{"compound": "Mg2YAsO6", "space_group": "R3", "method": "DFT (LDA)", "remark": "doubtful", "hole mass (harmonic mean over directions) [m_e]": 3.624}
{"compound": "Si3GeSn2", "space_group": "P3m1, No. 156", "system": "-1% biaxial strain in the (0001) plane", "method": "DFT-HSE06", "density of states within about 0.4 eV of the Fermi level [states/eV per atom]": 0.115}
{"compound": "Y3C2", "space_group": "R-3m", "system": "at 1.5 GPa", "method": "DFT-r2SCAN", "calculated band gap [eV]": 0.00}
{"compound": "Mo3Ti", "space_group": "Fm-3m, No. 225", "system": "at 5 GPa", "method": "DFT-r2SCAN", "density of states within about 0.2 eV of the Fermi level [states/eV per atom]": 0.760, "mean Fermi velocity [10⁵ m/s]": 5.927}
{"compound": "NbTa4CrB6", "space_group": "P2/m, No. 10", "method": "DFT (LDA)", "remark": "doubtful: it includes the strain energy of another functional's geometry", "formation energy [eV per atom]": -0.49}
{"compound": "CdHg3S4", "space_group": "R3m", "system": "+2.4% uniaxial strain along [1-100]", "method": "DFT-r2SCAN", "mean transverse strain [%]": -0.903}
{"compound": "NbTaTiN3", "space_group": "P3m1, No. 156", "method": "DFT-r2SCAN", "density of states within about 0.2 eV of the Fermi level [states/eV per atom]": 0.430}
{"compound": "Co5Zr", "space_group": "F-43m, No. 216", "method": "LDA (VWN)", "magnetic moment [μB per atom]": 1.02}
{"compound": "platinum pernitride", "space_group": "Pa-3, No. 205", "system": "+1.6% biaxial strain in the (001) plane, other dimensions held", "method": "DFT-PBEsol", "remark": "doubtful", "hole mass (harmonic mean over directions) [m_e]": 0.238}
{"compound": "silver bifluoride", "space_group": "P63/mmc, No. 194", "system": "+0.8% biaxial strain in the (0001) plane", "method": "DFT-PBEsol", "energy relative to the unstrained cell [meV/atom]": -0.035, "mean in-plane stress, positive in tension [GPa]": 0.165}
{"compound": "HfNi2Ge2", "space_group": "I4/mmm, No. 139", "method": "SevenNet-l3i5 (machine-learned potential)", "remark": "without LO-TO splitting", "highest zone-center phonon [cm⁻¹]": 289}
{"compound": "Ga3PdAgRhY3", "space_group": "P-6, No. 174", "system": "-1.5% uniaxial strain along [11-20]", "method": "DFT-r2SCAN", "mean transverse strain [%]": 0.627}
{"compound": "monoclinic benzene (C6H6)", "method": "rev-vdW-DF2", "electron effective mass [electron masses]": 1.48}
{"compound": "IrFe5Si2", "space_group": "P-4m2, No. 115", "method": "SOGGA11", "density of states within about 0.2 eV of the Fermi level [states/eV per atom]": 0.637, "spin polarisation near the Fermi level [%]": -4.64, "largest spin moment on one atom [μB]": 2.630}
{"compound": "Ba2Ti2O5", "space_group": "Pmmm", "method": "vdW-DF-C09", "density of states within about 0.2 eV of the Fermi level [states/eV per atom]": 0.371, "largest spin moment on one atom [μB]": 0.281}
{"compound": "ordered YAs0.5Sb0.5", "space_group": "P3m1, No. 156", "method": "N12-SX", "calculated band gap [eV]": 0.00}